LAK on r²SCAN geometries run on a-InZnO (In:Zn = 2:1), O atom (bonded to 4 In; 3.00 Å from the defect) at an O vacancy (charge 0; the missing O was bonded to 3 In and 1 Zn; nearest metals In at 1.2 Å, In at 2.2 Å, In at 2.4 Å, Zn at 2.6 Å and In at 3.6 Å) (remark: such values missed their lab check; a learned potential made the glass; it may ionize in a larger cell) finished: ¹⁷O quadrupole coupling constant (C_Q) = -1.95 MHz
ωB97X-D3(BJ) run on gas-phase transition state leading from Mo(CH2CHCHCH2)2 and NH3 to the oxidative-addition product MoH(CH2CHCHCH2)2(NH2), triplet path finished: length of the N-H bond being cleaved = 1.62 Å, N-H Mayer bond order (breaking bond) = 0.31, d(Mo–N) of the forming bond = 2.12 Å, MBO of the forming Mo–N bond = 0.55, d(Mo–H) of the forming bond = 1.75 Å, MBO of the forming Mo–H bond = 0.56
rev-vdW-DF2 run on Ag(111) (clean surface), ordered monolayer of the alcohol C10H5F17O (R-OH → RO* + ½ H2, R = 1H,1H,2H,2H-perfluorodecyl), 2.32 molecules per nm², 1 per cell finished: number of gauche defects in the tails = 0 per cell, average number of bonds formed with the substrate = 3 per molecule, average adsorbate–substrate bond length d(O–Ag) = 2.31 Å
DD-RSH-CAM run on α-arsenic(III) telluride, Li substitutional on As, on the 4i site with 3 Te neighbours at a mean 2.67 Å (remark: spin-orbit coupling matters here, and is left out; this method missed its lab check) finished: (0/2-) CTL above the VBM = 0.07 eV, (0/2-) CTL below the CBM = 0.53 eV
ωB97M-V/SMD//B3LYP-D4 run on HF2⁻-induced Ge–O bond breaking in the oxidized-SiGe model compound Ge(OH)F2-OSiH3 in water, 3 further explicit waters, etchant at 1 mol/L, associative path (remark: this method missed its lab check) finished: gas-phase electronic contribution to the activation free energy at 25 °C = 26.7 kJ mol⁻¹, implicit solvation contribution to the free energy barrier at 25 °C = 24.5 kJ mol⁻¹, zero-point component ΔE_ZPE of the Gibbs activation energy at 25 °C = -4.1 kJ mol⁻¹, ΔH‡_thermal (25 °C, excl. ZPE) = 0.0 kJ mol⁻¹, entropic component of the activation free energy (−TΔS, 25 °C) = -1.4 kJ mol⁻¹
r²SCAN run on Mn-for-Si substitution at the (101) twin boundary of MnP-structure NiSi, 0.99 solute atoms per nm² (remark: a lower structure may exist) finished: d_min(Mn-Ni) = 2.44 Å, d_min(Mn-Si) = 2.71 Å, Bader charge on the manganese solute = 0.83 e, segregation-induced normal expansion of the grain boundary, relative to the undecorated boundary = 0.02 Å, μ(Mn solute) = 3.93 μ_B
r²SCAN+rVV10 run on polar Pca2₁ HfO2 containing Be on 3.12% of cation sites together with compensating O-site vacancies on 1.56% of O sites, (111) film at +2% biaxial strain, one quasi-random Hf31BeO63 cell, uniform polarization reversal with the polar and spacer layers swapping roles finished: anion switching displacement relative to the cations (mean) = 0.448 Å, effective anion charge averaged over the switching path = -1.98 e
HSE run on missing nitrogen atom with 2 added fluorine atoms near the Al0.25Ga0.75N(0001)/Al2O3 interface, 1.5 Å into the Al0.25Ga0.75N from interface 1, the Ga face, (0001), of Al0.25Ga0.75N against Al2O3 (remark: one site in one model) finished: integrated spin density in charge state -1 = 0.00 μ_B
r²SCAN run on diamond cubic silicon, Au–Te defect pair (Au_Si–Te_Si), in its lowest form at each charge finished: min eig(Pij), elastic dipole tensor, q = -1, EF − E_VBM = 0 (positive for expansion) = 8.7 eV, median eigenvalue of Pij for q = -1 and EF = Ev (positive = lattice expansion) = 10.2 eV, maximum eigenvalue of the elastic dipole tensor Pij for q = -1 and EF = E_VBM (positive = expansive) = 10.2 eV
r²SCAN+rVV10 run on one H2 molecule on free-standing monolayer h-BN with a pyrene-shaped 16-atom pore (four fused rings) whose 10 edge atoms are each terminated by one H, the relaxed defect's two sides differ, and one is called the upper (remark: r2SCAN+rVV10 missed its lab check on the few such cases measured) finished: physisorption adsorption energy at the upper-surface minimum, negative if favorable = -0.059 eV
r²SCAN run on non-crystalline Ga2O3, Ga atom (bonded to 4 O; 3.80 Å from the defect) at an O vacancy (charge 0; the missing O was bonded to 3 Ga; nearest metals Ga at 1.4 Å, Ga at 1.5 Å, Ga at 2.3 Å, Ga at 3.3 Å and Ga at 3.3 Å) (remark: not checked against measurements; a learned potential made the glass; with the core hole its sign may differ) finished: Ga 1s XPS binding energy shift (initial-state approximation) referenced to the mean of all Ga sites in the defect-free film = -0.34 eV, initial-state Ga 1s core-level binding energy shift relative to the same atom in the defect-free structure = -0.11 eV
LAK on r²SCAN geometries run on amorphous indium gallium zinc oxide with an atomic ratio of In:Ga:Zn = 2:1:2, O atom (bonded to 2 In, 1 Ga and 1 Zn; 3.31 Å from the defect) at interstitial H (charge -1; as a hydroxyl; nearest metals Zn at 2.4 Å, Zn at 2.5 Å, In at 2.7 Å, In at 2.9 Å and In at 3.0 Å) (remark: such values missed their lab check; a learned potential made the glass; it may ionize in a larger cell; metals trap two of the electrons, and in HSE06 such forms are almost never as stable as charge +1; includes a lasting rearrangement of the glass) finished: ¹⁷O quadrupole coupling constant (C_Q) = -3.45 MHz
rev-vdW-DF2 run on two-layer HfSSe on HfSe2 heterostructure in the AbC AcB stacking, with Se-Hf-S sequence from the bottom in the top layer, sites lettered from the bottom, anions in capitals, strained to a common lattice (remark: not checked against measurements) finished: VBM relative to the vacuum level above = -5.474 eV, CBM energy referenced to the top-surface vacuum level = -5.156 eV
r²SCAN run on 4H-SiC in P63mc, N on C's site next to a vacancy of Si, on the hexagonal site of C and the quasi-cubic site of Si, net spin 1 μB at charge -2 and 0 μB at charge -3 (remark: such energies were too low in their lab check) finished: vertical optical ionization energy, electron to the conduction band, initial charge state -3 = 0.57 eV, vertical PL energy, valence band hole captured by the defect at q = -3 = 2.04 eV
transition-state theory on HSE06-D3(BJ)//r²SCAN+rVV10 run on Ge(100)-2×1 with the dangling bond of every dimer atom saturated by one H, etch step Br2(g) → Br (held as an anion, near the surface but with no covalent bond to it) + Br (on a further Ge and a further Ge), with the surface's Ge-Ge parted (the first reaction of Br2 near the Ge-Ge back bond of (*Ge)2GeBr2; once the site has reacted with 1 HBr), 1.28 nm² cell (remark: r2SCAN+rVV10 missed its lab check on barriers; another bond may react more easily) finished: common logarithm of the rate in s⁻¹ per empty site for crossing the barrier from the gas at 1 Torr and 25 °C = 0.9, common logarithm of the rate in s⁻¹ per empty site for crossing the barrier from the gas at 1 Torr and 250 °C = 1.3, common logarithm of the rate in s⁻¹ per empty site for crossing the barrier from the gas at 1 Torr and 600 °C = 1.7, log₁₀[k(25 °C)/s⁻¹] for reaction from the adsorbed complex = 3.0, log₁₀[k(250 °C)/s⁻¹] for reaction from the adsorbed complex = 6.9, log₁₀[k(600 °C)/s⁻¹] for reaction from the adsorbed complex = 9.0
RPBE//r²SCAN+rVV10 run on MgF2(110), ligand transfer F* + SOCl2 → Cl* + SOFCl, which hands Cl to a top Mg atom (originally bonded to 5 F), 1.58 nm² cell (remark: r2SCAN+rVV10 missed its lab check on barriers; a lower path may exist) finished: activation energy Ea, referenced to the adsorbed state = 1.08 eV, energy of the transition state relative to the isolated reactants = 0.99 eV, energy barrier of the back reaction from the adsorbed products = 0.04 eV
RPBE on rescaled r²SCAN geometries run on Al3Ir in P63/mmc, freestanding nanowire (growth direction [2-1-10], diameter 0.95 nm), 20 atoms per repeat, as Al15Ir5 finished: N(EF) = 0.454 states/(eV atom)
HSE06 on r²SCAN geometries run on amorphous indium gallium zinc oxide with an atomic ratio of In:Ga:Zn = 1:1:2, Zn atom (bonded to 4 O and 1 H; to 4 O without the defect; 2.08 Å from the defect) at an O vacancy with one H 3.7 Å away (charge -1; as H on metal; the missing O was bonded to 2 Ga and 1 Zn; the metals nearest to the vacant site are Zn at 1.4 Å, In at 1.9 Å, Zn at 2.3 Å, Ga at 3.0 Å and Zn at 3.3 Å) (remark: such values missed their lab check; a learned potential made the glass; metals trap two of the electrons, and in HSE06 such forms are almost never as stable as charge +1) finished: QCC C_Q for Zn-67 = -13.4 MHz
BEEF-vdW on rev-vdW-DF2 geometries run on unpassivated (110) face of rutile-structured TiO2, ordered monolayer of the thiol C2H6S (R-SH → RS* + H*, R = ethyl, H* on a surface anion), 2.61 molecules per nm², 1 per cell (remark: not checked against measurements; sensitive to the slab's thickness; protons moved, so the layer isn't quite the equation's product) finished: average reaction energy per adsorbate (uncoated surface and gas as reference, negative = favourable) = -0.70 eV
HSE06 on r²SCAN+rVV10 geometries run on Hf0.5Zr0.5O2 (Pca2₁) doped with Ce at 12.5% of the cation sublattice, clamped to the polar phase's (111) plane at 0% biaxial strain, in its own lowest orientation, one quasi-random Hf14Zr14Ce4O64 cell (remark: not checked against measurements) finished: total energy relative to the ferroelectric orthorhombic (Pca2_1) film = 0.0 meV per formula unit
HSE06 ΔSCF on r²SCAN geometries run on a-GaZnO (Ga:Zn = 5:1), Ga atom (with a share of the trapped electrons; neighbours O at 1.90, 1.90 and 1.95 Å; nearest metal Ga at 2.56 Å; 1.46 Å from the defect) at an O vacancy with one H 2.9 Å away (charge -1; as H on metal; the missing O was bonded to 3 Ga; the metals nearest to the vacant site are Ga at 1.5 Å, Ga at 1.6 Å, Ga at 2.1 Å, Ga at 3.1 Å and Ga at 3.5 Å) (remark: not checked against measurements; a learned potential made the glass; metals trap two of the electrons; without the cell's charged background, about 0.2 eV higher per unit of positive charge) finished: core-electron binding energy shift ΔCEBE of Ga 2p from the Ga mean in the defect-free film = -0.41 eV
HSE run on C on N's site near the interface of Al2O3 on GaN(0001), 1.5 Å into the GaN from interface 1, the Ga face, (0001), of GaN against Al2O3 (remark: one site in one model; includes a wider rearrangement of the stack; its depth differs with its charge; this method missed its lab check) finished: +4/+3 trap level above the GaN valence band edge = 0.01 eV, +3/0 trap level above the GaN valence band edge = 0.84 eV, +3/-1 trap level above the GaN valence band edge = 0.82 eV
r²SCAN run on amorphous In-Zn oxide (In:Zn = 1:2), O atom (bonded to 1 In and 3 Zn; to 4 Zn without the defect; 2.74 Å from the defect) at interstitial H (charge -1; as H on metal; nearest metals Zn at 1.6 Å, In at 2.2 Å, Zn at 2.4 Å, In at 3.1 Å and Zn at 3.1 Å) (remark: not checked against measurements; a learned potential made the glass; usually not the lowest form at this charge; without the cell's charged background, about 0.2 eV higher per unit of positive charge; with the core hole its sign may differ) finished: O 1s XPS binding energy shift (initial-state approximation) referenced to the mean of all O sites in the defect-free film = -0.09 eV, initial-state O 1s core-level binding energy shift relative to the same atom in the defect-free structure = 0.16 eV
r²SCAN run on Ni3Al (trinickel aluminide) in Pm-3m, V_Al–Br complex, Br next to 12 Ni (remark: not checked against measurements; run without spin, though r2SCAN would give the crystal moments; the small cell strains the interstitial, raising its energy) finished: interstitial Br–vacancy binding energy without zero-point correction (positive = attractive) = 5.33 eV, E_bind(Br_i–vacancy) incl. ZPE (attraction positive) = 5.36 eV
optB88-vdW//rev-vdW-DF2 run on SiH3N(CH3)2 adsorbed on Si-terminated MnP-type RhSi(011) (axes b < a < c) precovered with 3.8 PF3 per nm², 1.58 nm² cell (remark: the same calculation in rev-vdW-DF2 missed its lab check on clean surfaces; the layer rearranges into a higher form than its reference, and a lower one may exist; an adsorbed state may be short-lived; it may split as it lands) finished: adsorption energy E_ads (negative = bound) = -0.90 eV, coverage-induced change in adsorption energy from the clean surface (positive if weaker) = 0.80 eV
LDA + Kubo-Greenwood on PBEsol geometries run on amorphous Ti60Al15N25, melt-quenched, atoms at rest (remark: the same calculation in r2SCAN missed its lab check on glasses; a learned potential made the glass) finished: electrical resistivity in the T → 0 limit = 205 uOhm cm
RPBE//rev-vdW-DF2 run on reaction IrO(EtCp)* → IrO* + (EtCp)* on Ir(100) (remark: this method puts whole depositions too far uphill; an adsorbate's ring lies on the surface, and has nearly left its metal) finished: energy of reaction with all species adsorbed separately = -1.59 eV
HSE06 on r²SCAN geometries run on amorphous indium gallium zinc oxide with an atomic ratio of In:Ga:Zn = 4:1:1, Ga atom (bonded to 4 O; 3.94 Å from the defect) at an O vacancy (charge +2; the missing O was bonded to 3 In; nearest metals In at 2.3 Å, In at 2.4 Å, In at 2.8 Å, In at 3.6 Å and In at 3.6 Å) (remark: such values missed their lab check; a learned potential made the glass; includes a lasting rearrangement of the glass) finished: ⁷¹Ga C_Q = 17.2 MHz
HSE run on theta-aluminium oxide, N–vacancy defect pair (N_O–V_Al), charge +3, spin 1/2, on the Al site with 4 O at a mean 1.77 Å and the O site with 3 Al at a mean 1.83 Å, about Cs symmetry, nucleus: O with 1 N at 1.34 Å and 3 Al at 2.15 to 2.17 Å, 1.34 Å from the atom with the most spin finished: PAW-sphere p spin population of the atom = 0.100 electrons
r²SCAN on r²SCAN+rVV10 geometries run on bare (100) face of diamond, reconstructed 2×1 with symmetric dimers, C atom (bonded to 3 H and C) of intact adsorbed acetic acid, coverage 0.99 per nm² (remark: a lower magnetic state wasn't used; at best metastable, as a reacted form is lower) finished: ground-state partial charge on C from Bader analysis = 0.00 e, Bader atomic charge q(C) in the core-hole final state, hole charge counted = -1.13 e, change in adsorbate Bader electron population from the ground state to the core-hole state (overestimates electron transfer) = 0.28
LAK on r²SCAN geometries run on a-InGaZnO4 (cooling rate 3 K/ps), Ga atom (bonded to 4 O; 2.87 Å from the defect) at interstitial H (charge -1; as a hydroxyl; nearest metals Zn at 2.5 Å, In at 2.6 Å, In at 2.7 Å, In at 2.7 Å and In at 2.7 Å) (remark: such values missed their lab check; a learned potential made the glass; metals trap two of the electrons, and in HSE06 such forms are almost never as stable as charge +1; includes a lasting rearrangement of the glass) finished: ⁷¹Ga C_Q = -10.0 MHz
r²SCAN+rVV10 run on bare (110)-oriented Mo, band of the rock of CH3 bonded to Si (mixed with the rock of CH3 bonded to Mo and Si; the higher in wavenumber of 2 such; one mode per cell) at the reacting site before the step F* + SiMe3* → SiMe3F (earlier: SiMe3F dissociates at its bond to F), 1.1 nm² cell finished: band composition (share of the assigned motion) = 60 %